Compound & System & Theory & Remark & 0 K thermochemical threshold energy [eV] \\
\hline
gas-phase ion-pair formation e⁻ + TaCl4(NHMe) → TaCl3(NHMe)⁺ + Cl⁻ + e⁻ & - & ωB97M-V//ωB97X-D3(BJ) & not checked against measurements & 6.82 \\
ion-pair production in the gas phase (e + TiClBr → TiCl⁺ + Br⁻ + e) & - & r2SCAN-D4//ωB97X-D3(BJ) & not checked against measurements & 8.22 \\
dissociative ionization of gaseous InFCl2 into InCl2 + F⁺ + 2 e⁻ by electron impact & - & PBE0-D3(BJ)//ωB97X-D3(BJ) & not checked against measurements & 21.73 \\
gas-phase ion-pair formation e⁻ + CH2C≡CH → CH2C⁺ + CH⁻ + e⁻ & parent molecule: propargyl radical & ωB97M-V//ωB97X-D3(BJ) & not checked against measurements & 16.60 \\
the gas-phase dissociative ionization e⁻ + Me2CO → CH3C(O)CH2⁺ (rearranged) + H + 2 e⁻ & parent molecule: acetone & B2GP-PLYP-D3(BJ)//ωB97X-D3(BJ) & this method's mean absolute error is over its lab check's limit & 10.72 \\
gas-phase dissociative electron attachment e⁻ + BMe2(NEtMe) → BMe(NEtMe)⁻ + CH3 & - & CCSD(T)//ωB97X-D3(BJ) & not checked against measurements & 4.32 \\
the gas-phase dissociative ionization e⁻ + TeS → Te + S⁺ + 2 e⁻ & - & B2GP-PLYP-D3(BJ)//ωB97X-D3(BJ) & not checked against measurements & 13.49 \\
the gas-phase ion-pair formation e⁻ + CF3OCF=CF2 → CF2CFO⁻ + CF3⁺ + e⁻ & parent molecule: perfluoro(methyl vinyl ether) & ωB97M-V//ωB97X-D3(BJ) & not checked against measurements & 9.29 \\
the gas-phase dissociative electron attachment e⁻ + NbCl4(SMe) → NbCl3(SMe)⁻ + Cl & - & B2GP-PLYP-D3(BJ)//ωB97X-D3(BJ) & not checked against measurements & 1.06 \\
the gas-phase dissociative ionization e⁻ + In(CF3)2 → In(CF3)⁺ + CF3 + 2 e⁻ & - & r2SCAN-D4//ωB97X-D3(BJ) & not checked against measurements & 8.81 \\
loss of Cl⁻ from CH$_{2}$ClBr on gas-phase electron attachment to leave neutral CH$_{2}$Br & - & B2GP-PLYP-D3(BJ)//ωB97X-D3(BJ) & not checked against measurements & -0.22 \\
the gas-phase ion-pair formation e⁻ + SnH3I → SnH3⁺ + I⁻ + e⁻ & - & PBE0-D3(BJ)//ωB97X-D3(BJ) & not checked against measurements & 7.44 \\
gas-phase electron–TaFCl$_{3}$ collision process yielding the TaCl$_{3}$⁺ fragment ion, a neutral F atom and 2 free electrons & - & ωB97M-V//ωB97X-D3(BJ) & not checked against measurements & 13.49 \\
gas-phase DEA channel Mo(C$_{2}$H$_{4}$)(CO)$_{2}$ + e⁻ → Mo(C$_{2}$H$_{4}$)(CO)⁻ + CO & - & PBE0-D3(BJ)//ωB97X-D3(BJ) & not checked against measurements; a ground state's spin is unsure & 1.44 \\
dissociative attachment (e + GaS → Ga + S⁻, gas phase) & - & ωB97M-V//ωB97X-D3(BJ) & not checked against measurements & 1.38 \\
gas-phase DEA channel RuH$_{2}$(CO)$_{2}$ + e⁻ → RuH$_{2}$(CO)⁻ + CO & - & CCSD(T)//ωB97X-D3(BJ) & not checked against measurements & 0.57 \\
process e⁻ + InH$_{2}$(OH) → InH$_{2}$ + OH⁻ (dissociative attachment, gas phase) & - & CCSD(T)//ωB97X-D3(BJ) & not checked against measurements & 2.21 \\
O⁺ fragment ion production via e⁻ + OsOCl → OsCl + O⁺ + 2e⁻ in the gas phase & - & PBE0-D3(BJ)//ωB97X-D3(BJ) & not checked against measurements & 19.74 \\
the gas-phase dissociative electron attachment e⁻ + OtBu → tBu⁻ + O & parent molecule: tert-butoxyl radical & r2SCAN-D4//ωB97X-D3(BJ) & not checked against measurements & 4.13 \\
gas-phase dissociative electron attachment e⁻ + MoCp(OMe) → MoCp⁻ + OCH3 & - & ωB97M-V//ωB97X-D3(BJ) & not checked against measurements & 3.90 \\
O⁺ fragment ion production via e⁻ + SOBr$_{2}$ → SBr$_{2}$ + O⁺ + 2e⁻ in the gas phase & - & CCSD(T)//ωB97X-D3(BJ) & not checked against measurements & 17.63 \\
ion-pair production in the gas phase (e + GaO(OH) → Ga(OH)⁺ + O⁻ + e) & - & B2GP-PLYP-D3(BJ)//ωB97X-D3(BJ) & not checked against measurements & 11.47 \\
the gas-phase dissociative electron attachment e⁻ + [LiF]2 → LiF⁻ + LiF & - & ωB97M-V//ωB97X-D3(BJ) & not checked against measurements & 2.35 \\
gas-phase ion-pair formation e⁻ + HfCp(NH2)2 → Hf(NH2)2⁺ + Cp⁻ + e⁻ & - & r2SCAN-D4//ωB97X-D3(BJ) & not checked against measurements & 8.79 \\
the gas-phase dissociative ionization e⁻ + Mo(PhEt)(CO)3 → Mo(PhEt)(CO)2 + CO⁺ + 2 e⁻ & PhEt: ethylbenzene & PBE0-D3(BJ)//ωB97X-D3(BJ) & not checked against measurements & 16.36 \\
the gas-phase dissociative ionization e⁻ + PCl2(NCO) → PCl2⁺ + NCO + 2 e⁻ & - & PBE0-D3(BJ)//ωB97X-D3(BJ) & not checked against measurements & 12.22 \\
gas-phase dissociative ionization e⁻ + InCl3(NHMe2) → InCl2(NHMe2) + Cl⁺ + 2 e⁻ & - & B2GP-PLYP-D3(BJ)//ωB97X-D3(BJ) & not checked against measurements & 16.93 \\
gas-phase electron–CHFBrI collision process yielding the CHFBr⁺ fragment ion, a neutral I atom and 2 free electrons & - & PBE0-D3(BJ)//ωB97X-D3(BJ) & - & 10.43 \\
loss of H⁻ from SnHI on gas-phase electron attachment to leave neutral SnI & - & CCSD(T)//ωB97X-D3(BJ) & not checked against measurements & 1.75 \\
the gas-phase dissociative ionization e⁻ + TaCl(NMe2) → TaCl + NMe2⁺ + 2 e⁻ & - & ωB97M-V//ωB97X-D3(BJ) & not checked against measurements; a ground state's spin is unsure; spin-contaminated; the ion is taken intact, though it has a lower isomer & 13.00 \\
Br⁺ fragment ion production via e⁻ + FeOBr → FeO + Br⁺ + 2e⁻ in the gas phase & - & B2GP-PLYP-D3(BJ)//ωB97X-D3(BJ) & not checked against measurements & 15.78 \\
gas-phase electron–MoHCl collision process yielding the MoCl⁺ fragment ion, a neutral H atom and 2 free electrons & - & r2SCAN-D4//ωB97X-D3(BJ) & not checked against measurements & 10.75 \\